Simulation summary

Ru at the Σ5 (310)[001] symmetric tilt grain boundary in bcc W, one solute atom per 0.79 nm²
functional: DFT-r2SCAN
remark: this method missed its lab check
segregation energy from a substitutional site in bulk W (negative if bound) (most stable site): -1.04 eV